{"compound": "Ag₃CuSe₂", "space_group": "Ibam, No. 72", "method": "DFT-HSE06", "computed band gap [eV]": 1.01}
{"compound": "Y3NiAg", "space_group": "C2/m", "method": "DFT-r2SCAN", "computed band gap [eV]": 0.00}